First-principles data

Calculations on TiMnSn [P6_3/mmc] with r2SCAN meta-GGA yield an energy of formation of -0.29 eV per atom.
With r2SCAN+rVV10, we obtain for C6H18FeHgN4S5Sb2 [P-1] an energy of formation of -0.22 eV per atom.
Calculations on La3FeC3 [Cmcm] with r2SCAN meta-GGA yield an energy of formation of -0.14 eV per atom.
Calculations on Na3Np3GeS8 [R-3m] with r2SCAN meta-GGA yield an energy of formation of -1.59 eV per atom.
With r2SCAN+U, we obtain for Ba2Sr6MnTi7O24 [Cmm2] an energy of formation of -3.33 eV per atom.
With r2SCAN+rVV10, we obtain for Ba3FeS5 [Pnma] an energy of formation of -1.82 eV per atom.
Calculations on Mg6Pd5Sb [Immm] with r2SCAN meta-GGA yield an energy of formation of -0.62 eV per atom.
Calculations on Eu2Mg(BO3)2 [C2/m] with r2SCAN meta-GGA yield an energy of formation of -3.01 eV per atom.
With r2SCAN+rVV10, we obtain for Y3Se2 [P-3m1] an energy of formation of -1.60 eV per atom.
Calculations on EuMg5Sb4 [P-3m1] with r2SCAN+rVV10 yield an energy of formation of -0.69 eV per atom.
With r2SCAN meta-GGA, we obtain for HfRuSn [P-62m] an energy of formation of -0.55 eV per atom.
Calculations on NiPaU2S5 [Cmc2_1] with r2SCAN meta-GGA yield an energy of formation of -1.68 eV per atom.